We ran PET-MAD-S 1.6 (machine-learned potential) on In3RhIr2Ti3 (P-62m) and found that its B0 is 148 GPa. We ran r2SCAN+D3(BJ) on a (11-20)-oriented surface of lithium niobate-type magnesium titanium trioxide (film thickness 10.1 Å) and found that its surface energy γ is 1.8 J m⁻². We ran HSE06 hybrid DFT on a Ge atom occupying a Mo lattice site in cubic MoBaO3 (x_Ge = 25%) and found that its density of states N(E) averaged over approximately EF ± 0.4 eV is 0.157 states/eV per atom. When Zn2HgMgTe4 (P3m1) is calculated with DFT (PBEsol), the direction-averaged hole mass mh (harmonic mean) is 0.160 m₀, the isotropic shear modulus μ (Hill approximation) is 16.45 GPa, the VRH Young's modulus is 43.80 GPa, the elastic constant C11 is 65.51 GPa and the elastic constant C12 is 33.18 GPa. When a Rh atom occupying a Co lattice site in CuCo2Si2 (P4/mbm) (1 of 12 replaced) is calculated with r2SCAN+rVV10, the substitution energy is -0.4 eV. When a P atom occupying a N lattice site in TiZrN (Pmmn) (1 of 8 replaced) is calculated with MS-B86bl (remark: doubtful: it includes the strain energy of another functional's geometry), the substitution energy is 2.3 eV. When a (11-20)-oriented surface of PtNiO3 (R-3) (film thickness 7.7 Å) is calculated with r2SCAN+rVV10 (remark: not the ground state), the electron work function is 6.6 eV. When an Al atom occupying a Ga lattice site in Ga4GeSb2Te (I-42m) (1 of 16 replaced) is calculated with r2SCAN meta-GGA, the lattice parameter a is 6.061 angstrom, the c lattice constant is 12.08 angstrom, the average of the 4 shortest interatomic distances from the doping site is 2.627 angstrom and the relative change in mean atomic volume is 0.127 %. We ran r2SCAN meta-GGA on LuTi2Ir2 (Fmmm) and found that its density of states N(E) averaged over approximately EF ± 0.4 eV is 0.808 states/eV per atom, its isotropic shear modulus μ (Hill approximation) is 35.30 GPa, its VRH Young's modulus is 98.65 GPa, its Poisson's ratio (Voigt–Reuss–Hill average) is 0.397, its aggregate compressional wave velocity VP is 4.237 km s⁻¹ and its shear sound speed (polycrystalline) is 1.749 km s⁻¹. When TiNb3Al6Pt6 (Pmm2) is calculated with r2SCAN meta-GGA, the ΔHf is -0.7 eV per atom. We ran DFT (PBEsol) on a (010)-oriented surface of VTiZr3N5 (Imm2) (film thickness 4.4 Å) (remark: not the ground state) and found that its surface energy γ is 1.4 J m⁻². We ran r2SCAN meta-GGA on a Sn atom occupying a Mg lattice site (12-fold site) in Al2Mg6Ba (P4/mmm) (1 of 48 replaced) and found that its lattice parameter a is 4.819 angstrom, its c lattice constant is 9.747 angstrom, its average of the 12 shortest interatomic distances from the doping site is 3.228 angstrom and its relative change in mean atomic volume is -0.052 %. We ran SevenNet-l3i5 (machine-learned potential) on thortveitite-type scandium digermanate (C2/m) and found that its ΔHf is -2.5 eV per atom. When Al3FeZr3Si2 (P-62m) is calculated with PET-OMat-S (machine-learned potential), the minimum optical phonon frequency ω_min at the Γ point (imaginary modes negative) is 134.7 1/cm. When Tl2Pd3SeS (R3m) is calculated with r2SCAN meta-GGA, the B0 is 58 GPa. When a (001)-oriented surface of HgCdTe2 (Pnma) (film thickness 6.0 Å) is calculated with DFT (PBEsol), the surface energy γ is 0.3 J m⁻².